the reaction CH3CH(CH3)NC(CH3)N* → CH3CH(CH3)NCCH3* + N* on Al-terminated θ-CuAl2(001)
functional: harmonic transition-state theory on RPBE//rev-vdW-DF2
log10 of the forward rate constant in s⁻¹ (200 °C): 1.2
log10 of the forward rate constant in s⁻¹ (300 °C): 3.1
log10 of the forward rate constant in s⁻¹ (400 °C): 4.5
log10 of the backward rate constant in s⁻¹ (300 °C, per site at unit coverages): 4.8

adsorbed SiCl + adsorbed H → adsorbed HCl + adsorbed Si over Co(0001)
functional: harmonic transition-state theory on optB88-vdW//rev-vdW-DF2
remark: the same calculation in rev-vdW-DF2 missed its lab check on barriers; the path may rise further; only an estimate, as no saddle converged
log10 of the forward rate constant in s⁻¹ (200 °C, per site at unit coverages): -15.1
log10 of the forward rate constant in s⁻¹ (300 °C, per site at unit coverages): -9.9
log10 of the forward rate constant in s⁻¹ (400 °C, per site at unit coverages): -6.1
log10 of the backward rate constant in s⁻¹ (300 °C, per site at unit coverages): 3.3

formation of Hhfac* and CH3CH2O* from hfac* and CH3CH2OH* on Rh(111), Hhfac: hexafluoroacetylacetone (enol), hfac: hexafluoroacetylacetonate
functional: harmonic transition-state theory on rev-vdW-DF2
remark: this method missed its lab check on barriers; a lower minimum lies just before the saddle
log10 of the forward rate constant in s⁻¹ (200 °C, per site at unit coverages): 11.0
log10 of the forward rate constant in s⁻¹ (300 °C, per site at unit coverages): 11.1
log10 of the forward rate constant in s⁻¹ (400 °C, per site at unit coverages): 11.1

loss of one H atom from adsorbed CH3CHCH2 to the Ir(111) surface, leaving CH2CHCH2* and H*
functional: harmonic transition-state theory on optB88-vdW//rev-vdW-DF2
remark: the same calculation in rev-vdW-DF2 missed its lab check on barriers
log10 of the forward rate constant in s⁻¹ (200 °C): 6.8
log10 of the forward rate constant in s⁻¹ (300 °C): 7.9
log10 of the forward rate constant in s⁻¹ (400 °C): 8.6
log10 of the backward rate constant in s⁻¹ (300 °C, per site at unit coverages): 4.3
log10 of the reaction probability per collision from the gas (300 °C): 0.0

reaction Ru(cod)(CO)3* + O* → Ru(cod)(CO)2* + CO2* on Ru(0001), cod: 1,5-cyclooctadiene
functional: harmonic transition-state theory on r2SCAN+rVV10//rev-vdW-DF2
remark: the same calculation in rev-vdW-DF2 missed its lab check on barriers; a ligand is bound by another atom than usual; only an estimate, as no saddle converged
log10 of the forward rate constant in s⁻¹ (200 °C, per site at unit coverages): -8.8
log10 of the forward rate constant in s⁻¹ (300 °C, per site at unit coverages): -4.8
log10 of the forward rate constant in s⁻¹ (400 °C, per site at unit coverages): -2.0

reaction HMe-amd* → Me-amd* + H* on Co/Si-terminated CoSi(100), HMe-amd: N,N'-dimethylacetamidine, Me-amd: N,N'-dimethylacetamidinate
functional: harmonic transition-state theory on rev-vdW-DF2
remark: this method missed its lab check on barriers
log10 of the forward rate constant in s⁻¹ (200 °C): 8.8
log10 of the forward rate constant in s⁻¹ (300 °C): 9.7
log10 of the forward rate constant in s⁻¹ (400 °C): 10.4
log10 of the backward rate constant in s⁻¹ (300 °C, per site at unit coverages): 4.1
log10 of the reaction probability per collision from the gas (300 °C): 0.0

Cl–Si bond cleavage in adsorbed SiCl on Cu(111), leaving Cl* and Si*
functional: harmonic transition-state theory on r2SCAN+rVV10//rev-vdW-DF2
remark: the same calculation in rev-vdW-DF2 missed its lab check on barriers
log10 of the forward rate constant in s⁻¹ (200 °C): 6.0
log10 of the forward rate constant in s⁻¹ (300 °C): 7.2
log10 of the forward rate constant in s⁻¹ (400 °C): 8.0
log10 of the backward rate constant in s⁻¹ (300 °C, per site at unit coverages): 8.5

Al(CH3CH(CH2)CH3)3F* → Al(CH3CH(CH2)CH3)3* + F* on the Al-terminated RuAl(100) surface
functional: harmonic transition-state theory on RPBE//rev-vdW-DF2
remark: only an estimate, as no saddle converged
log10 of the forward rate constant in s⁻¹ (200 °C): 5.2
log10 of the forward rate constant in s⁻¹ (300 °C): 6.5
log10 of the forward rate constant in s⁻¹ (400 °C): 7.5
log10 of the backward rate constant in s⁻¹ (300 °C, per site at unit coverages): 13.1

elementary step CH2OH* → HCHO* + H* at the N/Ti-terminated (100) surface of TiN
functional: harmonic transition-state theory on RPBE//rev-vdW-DF2
log10 of the forward rate constant in s⁻¹ (200 °C): 5.8
log10 of the forward rate constant in s⁻¹ (300 °C): 7.0
log10 of the forward rate constant in s⁻¹ (400 °C): 7.7
log10 of the backward rate constant in s⁻¹ (300 °C, per site at unit coverages): 6.3

reaction SiH2N(CH3)2* → N(CH3)2* + SiH2* on Si/Ti-terminated C54-TiSi2(131) (axes a < b < c)
functional: harmonic transition-state theory on RPBE//rev-vdW-DF2
log10 of the forward rate constant in s⁻¹ (200 °C): 10.9
log10 of the forward rate constant in s⁻¹ (300 °C): 11.3
log10 of the forward rate constant in s⁻¹ (400 °C): 11.6
log10 of the backward rate constant in s⁻¹ (300 °C, per site at unit coverages): 8.5

Langmuir–Hinshelwood step Pt(CH3)* + H* → Pt* + CH4* over Si-terminated PtSi(011) (b < a < c cell)
functional: harmonic transition-state theory on RPBE//rev-vdW-DF2
remark: the saddle is only one stage's, and another may be higher; DFT didn't follow the whole path
log10 of the forward rate constant in s⁻¹ (200 °C, per site at unit coverages): 4.1
log10 of the forward rate constant in s⁻¹ (300 °C, per site at unit coverages): 5.8
log10 of the forward rate constant in s⁻¹ (400 °C, per site at unit coverages): 7.0
log10 of the backward rate constant in s⁻¹ (300 °C, per site at unit coverages): 11.0

SiBr2I2(a) → SiBr2I(a) + I(a) on the Si-terminated (10-12) face of NbSi2
functional: harmonic transition-state theory on RPBE//rev-vdW-DF2
remark: the reactant is unbound in this method, so this means little
log10 of the forward rate constant in s⁻¹ (200 °C): 12.4
log10 of the forward rate constant in s⁻¹ (300 °C): 12.5
log10 of the forward rate constant in s⁻¹ (400 °C): 12.5

elementary step Ta(N(CH3)2)_ad → Ta_ad + N(CH3)2_ad on silicon-terminated TaSi2(10-12)
functional: harmonic transition-state theory on r2SCAN+rVV10//rev-vdW-DF2
remark: the same calculation in rev-vdW-DF2 missed its lab check on barriers; the surface itself rearranges
log10 of the forward rate constant in s⁻¹ (200 °C): -1.0
log10 of the forward rate constant in s⁻¹ (300 °C): 1.2
log10 of the forward rate constant in s⁻¹ (400 °C): 2.7
log10 of the backward rate constant in s⁻¹ (300 °C, per site at unit coverages): 9.1

elementary step Al(CH3)3* → Al(CH3)2* + CH3* on Mo(110) at an Br precoverage of 5.3 nm⁻², lateral cell area: 1.12 nm²
functional: harmonic transition-state theory on optB88-vdW//rev-vdW-DF2
remark: the same calculation in rev-vdW-DF2 missed its lab check on clean surfaces' barriers; the layer rearranges into a higher form than its reference, and a lower one may exist; an adsorbed state may be short-lived; may be too fast, as any rise to the separated fragments isn't counted
log10 of the forward rate constant in s⁻¹ (200 °C): 10.1
log10 of the forward rate constant in s⁻¹ (300 °C): 10.5
log10 of the forward rate constant in s⁻¹ (400 °C): 10.8

Al(C2H5)F(ads) → AlF(ads) + C2H5(ads) on γ-TiAl(110) with Al termination
functional: harmonic transition-state theory on rev-vdW-DF2
remark: this method missed its lab check on barriers
log10 of the forward rate constant in s⁻¹ (200 °C): 7.5
log10 of the forward rate constant in s⁻¹ (300 °C): 8.4
log10 of the forward rate constant in s⁻¹ (400 °C): 9.1
log10 of the backward rate constant in s⁻¹ (300 °C, per site at unit coverages): 12.3

reaction (EtCp)* → cyclo[C(CHCH3)CHCHCHCH]* + H* on Ni-terminated δ-Ni2Si(100) (axes b < a < c)
functional: harmonic transition-state theory on rev-vdW-DF2
remark: this method missed its lab check on barriers
log10 of the forward rate constant in s⁻¹ (200 °C): 8.4
log10 of the forward rate constant in s⁻¹ (300 °C): 9.2
log10 of the forward rate constant in s⁻¹ (400 °C): 9.7
log10 of the backward rate constant in s⁻¹ (300 °C, per site at unit coverages): 7.4

reaction CH3NCH2* → CH3NCH* + H* on Ru/Si-terminated CsCl-type RuSi(110)
functional: harmonic transition-state theory on rev-vdW-DF2
remark: this method missed its lab check on barriers
log10 of the forward rate constant in s⁻¹ (200 °C): 8.7
log10 of the forward rate constant in s⁻¹ (300 °C): 9.6
log10 of the forward rate constant in s⁻¹ (400 °C): 10.2
log10 of the backward rate constant in s⁻¹ (300 °C, per site at unit coverages): 8.0
log10 of the reaction probability per collision from the gas (300 °C): 0.0

the reaction Si2Cl6* → 2 SiCl3* on Si-terminated tetragonal MoSi2(112)
functional: harmonic transition-state theory on r2SCAN+rVV10//rev-vdW-DF2
remark: the same calculation in rev-vdW-DF2 missed its lab check on barriers; the path may rise further; only an estimate, as no saddle converged
log10 of the forward rate constant in s⁻¹ (200 °C): 5.0
log10 of the forward rate constant in s⁻¹ (300 °C): 6.3
log10 of the forward rate constant in s⁻¹ (400 °C): 7.2
log10 of the backward rate constant in s⁻¹ (300 °C, per site at unit coverages): -9.9
log10 of the reaction probability per collision from the gas (300 °C): -5.9

elementary step CH2* + O* → CH* + OH* on Pt(111)
functional: harmonic transition-state theory on optB88-vdW//rev-vdW-DF2
remark: the same calculation in rev-vdW-DF2 missed its lab check on barriers
log10 of the forward rate constant in s⁻¹ (200 °C, per site at unit coverages): -0.7
log10 of the forward rate constant in s⁻¹ (300 °C, per site at unit coverages): 1.7
log10 of the forward rate constant in s⁻¹ (400 °C, per site at unit coverages): 3.4
log10 of the backward rate constant in s⁻¹ (300 °C, per site at unit coverages): -3.1

the reaction HI* → H* + I* on Si-terminated tetragonal WSi2(112)
functional: harmonic transition-state theory on r2SCAN+rVV10//rev-vdW-DF2
remark: the same calculation in rev-vdW-DF2 missed its lab check on barriers
log10 of the forward rate constant in s⁻¹ (200 °C): 13.0
log10 of the forward rate constant in s⁻¹ (300 °C): 12.9
log10 of the forward rate constant in s⁻¹ (400 °C): 12.8
log10 of the backward rate constant in s⁻¹ (300 °C, per site at unit coverages): -4.3
log10 of the reaction probability per collision from the gas (300 °C): 0.0

reaction Al(C2H5)2(Cp)* → Al(C2H5)(Cp)* + C2H5* on Al/Sc-terminated Al3Sc(111)
functional: harmonic transition-state theory on r2SCAN+rVV10//rev-vdW-DF2
remark: the same calculation in rev-vdW-DF2 missed its lab check on barriers
log10 of the forward rate constant in s⁻¹ (200 °C): 7.5
log10 of the forward rate constant in s⁻¹ (300 °C): 8.5
log10 of the forward rate constant in s⁻¹ (400 °C): 9.2
log10 of the backward rate constant in s⁻¹ (300 °C, per site at unit coverages): 7.1
log10 of the reaction probability per collision from the gas (300 °C): 0.0

Langmuir–Hinshelwood step Ta(CH3CH(CH2)CH3)I4(ad) + H(ad) → TaI4(ad) + CH3CH(CH3)CH3(ad) on Al3Ta(110) with Al termination
functional: harmonic transition-state theory on rev-vdW-DF2
remark: this method missed its lab check on barriers
log10 of the forward rate constant in s⁻¹ (200 °C, per site at unit coverages): 7.3
log10 of the forward rate constant in s⁻¹ (300 °C, per site at unit coverages): 8.3
log10 of the forward rate constant in s⁻¹ (400 °C, per site at unit coverages): 9.0
log10 of the backward rate constant in s⁻¹ (300 °C, per site at unit coverages): -7.0

elementary step CH3CH2CH2* → CH3CHCH2* + H* at the Al/Ni-terminated (110) surface of NiAl
functional: harmonic transition-state theory on rev-vdW-DF2
remark: this method missed its lab check on barriers
log10 of the forward rate constant in s⁻¹ (200 °C): 6.7
log10 of the forward rate constant in s⁻¹ (300 °C): 7.8
log10 of the forward rate constant in s⁻¹ (400 °C): 8.5
log10 of the backward rate constant in s⁻¹ (300 °C, per site at unit coverages): 7.4

the reaction AlH(CH3)2Cl* → AlH(CH3)2* + Cl* on Al/Rh-terminated RhAl(110)
functional: harmonic transition-state theory on optB88-vdW//rev-vdW-DF2
remark: the same calculation in rev-vdW-DF2 missed its lab check on barriers; a bond is so stretched that an adsorbate may be little more than its pieces; the barrier may be far too high, as the path may not begin at the reactant's lowest pose; only an estimate, as no saddle converged
log10 of the forward rate constant in s⁻¹ (200 °C): 9.3
log10 of the forward rate constant in s⁻¹ (300 °C): 9.8
log10 of the forward rate constant in s⁻¹ (400 °C): 10.2
log10 of the backward rate constant in s⁻¹ (300 °C, per site at unit coverages): 8.8